Simulation summary

* reaction Ru(C6H6)(tmm)* + O* → Ru(CH2C(CH)CH2)(C6H6)* + OH* on Ru(0001), tmm: trimethylenemethane: optB88-vdW//rev-vdW-DF2 (remark: the same calculation in rev-vdW-DF2 missed its lab check) reaction barrier referenced to the separately adsorbed reactants 1.49 eV
* gas-phase ion-pair dissociation e⁻ + MoHF<sub>4</sub> → MoHF<sub>3</sub>⁺ + F⁻ + e⁻: r2SCAN-D4//ωB97X-D3(BJ) (remark: not checked against measurements) thermochemical onset at 0 K 10.15 eV
* Os<sub>2</sub>LaSi<sub>2</sub> (I4/mmm), r²SCAN geometry: r2SCAN mean Fermi velocity v<sub>F</sub> 5.86 ×10⁵ m/s
* Ge(111) with a single hydrogen atom chemisorbed on each first-layer germanium atom, etch step (*Ge)3GeF + HF(g) → (*Ge)2GeF2 + *GeH (HF breaking the Ge-Ge back bond), periodic slab with a lateral area of 1.25 nm²: RPBE//r2SCAN+rVV10 (remark: r2SCAN+rVV10 missed its lab check on barriers) E<sub>a</sub> (from the adsorbed state) 2.12 eV, TS energy relative to isolated reactants 1.94 eV, ΔE‡_rev 1.21 eV